monoclinic InBiGaAlSb4 (space group C2) by r2SCAN meta-GGA => calculated band gap 0.00 eV
monoclinic Ta2Nb3N5 (space group C2/m) by optB86b-vdW => calculated band gap 0.00 eV
tetragonal PbSiGe2 (space group P-4m2), +4.5% shear strain between [100] and [001] by rSCAN => calculated band gap 0.00 eV
hexagonal TiMoN2 (space group P-6m2), +0.8% biaxial strain in the (0001) plane by DFT (PBE) => calculated band gap 0.00 eV
hexagonal InGaSe2 (space group P6_3mc) by HSE06@PBE => calculated band gap 1.09 eV
tetragonal TiTaO4 (space group P-42_1m), -0.75% biaxial strain in the (001) plane by r2SCAN meta-GGA (remark: doubtful: the gap is so narrow that the bands may be crossed or inverted) => calculated band gap 0.14 eV
monoclinic TaNbN2 (space group C2/m), +1.5% shear strain between [001] and [010] by r2SCAN meta-GGA => calculated band gap 0.00 eV
Pt3Sn (space group Pm-3m), on the lattice of Ti3Sn by MS2 => calculated band gap 0.00 eV
hexagonal Mo2SSe3 (space group P-6m2), -1.5% biaxial strain in the (0001) plane by GW (G0W0@PBE) => calculated band gap 0.82 eV
Al8Te2Se3S3 (space group P3m1) by PBE0 => calculated band gap 1.74 eV
tetragonal MgCdSn2P4 (space group I-4), +1% biaxial strain in the (001) plane by HSE06@PBE => calculated band gap 1.55 eV
trigonal SnO2 (space group P3_221) by HSE06 hybrid DFT => calculated band gap 3.45 eV; vs measured: SnO2 (phase not stated): band gap 3.6 eV (macroscopic bulk)